compound  space group  system  functional  remark  result
sphalerite-type Al₀.₇₅Sc₀.₂₅N with 18.8% Mg occupancy of the cation sites and a compensating vacancy fraction of 6.25% on the N sites  -  stress-free, Al₂₇Sc₁₂Mg₉N₄₅ SQS supercell, one configuration  DFT (r2SCAN)  not checked against measurements  energy relative to the wurtzite phase 126.7 meV per formula unit
bilayer of WSSe (Se-W-S from the bottom) on MoSSe (S-Mo-Se from the bottom) sliding from AbA BaB to AbA CbC stacking  -  site order bottom to top, uppercase = anion, coherently strained layers  HSE06-D3(BJ) on r2SCAN+rVV10 geometries  not checked against measurements  change in the electrostatic potential step (vacuum above minus below) -2.9 mV; switchable 2D polarization (half the magnitude of the change in the vertical dipole per area) 0.013 pC/m
copper  Fm-3m  unsupported (111) film with a thickness of 0.62 nm, made, thickness: 3 atomic layers, top-side adsorbate: ordered Cl at 9 atoms/nm², temperature: 300 K, transport direction: [1-21]  PBEsol on rescaled r2SCAN geometries  not checked against measurements; the adsorbed atoms are so close that they probably repel and overlap  ballistic conductance per width (Fermi level shifted by -0.2 eV) 9.17 G₀/nm; ballistic conductance per width (Fermi level shifted by -0.1 eV) 8.81 G₀/nm; ballistic conductance per width (Fermi level shifted by +0.1 eV) 9.35 G₀/nm; ballistic conductance per width (Fermi level shifted by +0.2 eV) 9.60 G₀/nm
silicon  -  Clᵢ-Te_Si complex, charge +1, C1 but nearly Cs symmetry, atom: the defect's Cl, with 1 Si and 1 Te as neighbours  DFT (r2SCAN)  may depend on the cell's size and k-points  on-site force constant (stiffest axis, with all other atoms held) 21.8 eV/Å²; on-site force constant (middle axis, with all other atoms held) 2.62 eV/Å²; on-site force constant (softest axis, with all other atoms held) 0.40 eV/Å²
gallium(III) nitride  -  point defect Wᵢ, net magnetization 1 μB (q = +3), 2 μB (q = +2), metastable geometry for q = +2  DFT (r2SCAN)  -  mass-weighted displacement ΔQ between the charge states (+3/+2) 3.71 amu^½ Å; largest displacement of an atom between the charge states (+3/+2) 0.21 Å
amorphous In-Zn oxide (In:Zn = 1:1)  -  O atom (bonded to 2 In and 2 Zn; 4.00 Å from the defect) at interstitial H (charge -1; as H on metal; nearest metals Zn at 1.6 Å, In at 2.1 Å, In at 2.3 Å, Zn at 2.6 Å and Zn at 3.1 Å)  DFT (r2SCAN)  not checked against measurements; a learned potential made the glass; usually not the lowest form at this charge; includes a lasting rearrangement of the glass; without the cell's charged background, about 0.2 eV higher per unit of positive charge; with the core hole its sign may differ  initial-state O 1s binding-energy shift (relative to its element's mean in the defect-free film) 0.14 eV; initial-state O 1s binding-energy shift (relative to the same atom without the defect) -0.02 eV
reaction Cu(acac)2* → Cu(acac)* + acac* on Al-terminated θ-CuAl2(001) precovered with 10.9 O per nm²  -  1.83 nm² cell, acac: acetylacetonate  RPBE//rev-vdW-DF2  the layer has a lower arrangement that the search missed; the surface itself rearranges; counts from the reactant's rearranged layer; the top may be too high, as its layer is in a higher form than the reactant's; only an estimate, as no saddle converged; further bonds break past the saddle  energy of the transition state relative to the gas-phase reactant -0.69 eV
titanium  P6₃/mmc  neutral point defect V_Ti  PBEsol on r2SCAN geometries  not checked against measurements  formation energy 2.22 eV
third transition state in the aqueous cleavage of the Si-N bond of Si(OH)3-NHSiH3 (a cluster model of silicon nitride) by F⁻ with NH4⁺  -  3 further explicit waters, etchant at 1 mol/L, its parts already together, associative path; at this point: Si-N breaks and H transfer  ωB97M-V/SMD//B3LYP-D4  -  Si-N Wiberg bond order (bond to the leaving group) 0.09; intrinsic atomic orbital charge on the central Si 1.96 e; intrinsic atomic orbital charge on the leaving N -1.00 e
[PtCl₅(H₂O)]⁻ dissolved in water  -  six-coordinate octahedral, total spin 0  ωB97M-V/SMD//B3LYP-D4 with no outer waters  -  lowest Wiberg bond order from Pt to Cl 0.47; highest Wiberg bond order from Pt to Cl 0.64; Wiberg bond order from Pt to water 0.26
interfacial F in the Ir(111)/Al₂O₃(0001) coincidence interface (alpha polymorph of Al₂O₃, Al-terminated)  -  0.77 nm² of interface per solute atom, surface cell ratio 3:1, relative rotation 30°, residual Al₂O₃ strain -1.1% / -1.1%  DFT-PBEsol  the same calculation in r2SCAN missed its lab check; an idealized interface, with no sites tried inside the Al2O3; the cell's two interfaces act on each other across the thin layer  Rice-Wang change in the work of separation per solute atom (negative if embrittling) (solute on the Ir fracture surface) -2.35 eV
amorphous SiO₂ with 4.1 OH per 100 Å² of surface  -  reaction O-H* + Mo(NMe2)4 → O-Mo(NMe2)3* + HNMe2 (Mo(NMe2)4 = tetrakis(dimethylamido)molybdenum), 1.45 nm² periodic slab, gas held at 10 Pa  transition-state theory on HSE06-D3(BJ)//r2SCAN+rVV10  r2SCAN+rVV10 missed its lab check on sticking probabilities; a structure isn't fully relaxed; an upper limit; no saddle was found; one patch of a glass that a learned potential made; the slab has a lower form  log10 of the net rate per site in s⁻¹, ignoring competing reactions (150 °C) 4.2; log10 of the net rate per site in s⁻¹, ignoring competing reactions (250 °C) 4.1; log10 of the net rate per site in s⁻¹, ignoring competing reactions (350 °C) 4.1; log10 of the net rate per site in s⁻¹, ignoring competing reactions (450 °C) 4.1
amorphous phase of InGaZnO₄ (3 K/ps quench)  -  Ga atom (bonded to 4 O at 1.81 to 1.95 Å), undefected host, quenched structure no. 3  HSE06 on r2SCAN geometries  such values missed their lab check; a learned potential made the glass  quadrupole coupling C_Q of ⁷¹Ga 17.8 MHz
gallium(III) arsenide  F-43m  ordered alloy formed by replacing 1 out of every 8 As atoms with S, neutral Ga₈As₇S supercell, space group F-43m, uniaxial tension along [111], all other stress components relaxed  DFT (r2SCAN)  -  true tensile stress (at 11.9% tensile strain) 9.44 GPa; true tensile stress (at 12.5% tensile strain) 9.28 GPa; true tensile stress (at 15% tensile strain) 8.97 GPa
gaseous RhCp(CO)(NMe3)  -  name: carbonyl(cyclopentadienyl)(trimethylamine)rhodium  B2GP-PLYP-D3(BJ)//ωB97X-D3(BJ)  not checked against measurements  vertical ionization energy 6.35 eV; adiabatic ionization energy 6.17 eV; adiabatic electron affinity 0.09 eV; anion vertical detachment energy 1.39 eV
interface between fcc Cu(111) and B20-type CoSi(001)  -  stack order bottom → top, 14:4 coincidence-lattice match, strained by at most 0.5%, twist angle 8° between consecutive crystals' close-packed rows  PBEsol + Landauer transport  the same calculation in r2SCAN missed its lab check on sharp joins of pure metals; an idealized interface; sensitive to the cell, as the crystal has few channels; its magnetic state is unsure  specific resistance 22.2 fΩ m²; mean electron reflection probability (incident from the lower Cu) 96.9 %; mean electron reflection probability (incident from the upper CoSi) 55.6 %; Landauer conductance per area 0.03438 ×10¹⁵ S/m²